## Na4InBr5 (space group I4/m), (100) surface, 9.6 Å film
r2SCAN meta-GGA results
valence band maximum below the vacuum level: 5.10 eV

## TiTa$_3$Nb$_2$C$_3$ (space group #156), neutral carbon vacancy (VC) (site 1 of 3), 36-atom supercell, elemental reference states
r2SCAN+rVV10 results
remark: doubtful: it includes the strain energy of another functional's geometry
formation enthalpy: 3.24 eV

## Hf4C2SbAs (space group P-6m2), (11-20) surface, 8.4 Å film
MVS results
N(E) within ~0.2 eV of E$_F$: 0.341 states/eV per atom

## Ni$_2$CuTe$_2$S$_4$ (space group #8)
rVV10 results
remark: doubtful: the cell and its end members may not have kept one structure
energy of mixing ΔE$_{mix}$ (reference states: Ni$_2$CuTe$_6$ and Ni$_2$CuS$_6$, both in space group C2/m): 31.68 meV atom⁻¹

## Sc$_4$ZrRu$_5$ (space group #123)
r2SCAN+SOC results
N(E) within ~0.2 eV of E$_F$: 0.691 states/eV per atom

## MgCd$_2$HgTe$_4$ (space group #38)
HSE06 hybrid DFT results
computed widest band gap in the vicinity of the Fermi level: 1.192 eV
computed ε(lowest unoccupied) − ε(highest occupied): 1.192 eV

## (1 0 0)-oriented IrRhCo$_2$ surface (space group #119), film thickness 7.2 Å
vdW-DF-cx results
total magnetic moment per atom: 0.95 Bohr magnetons per atom

## (1 1 0)-oriented Rb$_2$RhCo$_2$S$_4$ surface (space group #69), film thickness 9.8 Å
PET-OMat-S (machine-learned potential) results
surface energy σ: 0.70 J m⁻²